An O atom (bonded to 2 In and 1 Zn; 3.05 Å from the defect) at an O vacancy (charge 0; the missing O was bonded to 2 In and 1 Ga; nearest metals Ga at 1.5 Å, In at 1.8 Å, In at 2.4 Å, Zn at 3.2 Å and Zn at 3.2 Å) in amorphous InGaZnO4 cooled from the melt at 3 K/ps was studied in DFT (r2SCAN) (remark: such values missed their lab check; a learned potential made the glass), where its ¹⁷O quadrupolar coupling constant C_Q equals 5.73 MHz and its electric field gradient asymmetry parameter equals 0.64.